Formula	Space group	Functional	Result
K3BaSbTe	Pmma	r2SCAN+rVV10	proportion of the positive part of the thermal expansion coefficient α at 300 K cancelled by phonons with Grüneisen parameter γ < 0, from the r2SCAN functional 0.0 %; adiabatic temperature rise per unit pressure at 300 K from dispersion-corrected r2SCAN 25.9 K/GPa
Na24BeTe7F12	P3m1	r2SCAN	proportion of the positive part of the thermal expansion coefficient α at 300 K cancelled by phonons with Grüneisen parameter γ < 0, from the r2SCAN functional 3 %; tensile modulus × squared mean CLTE (300 K, r2SCAN) 55.2 J/(m³ K²)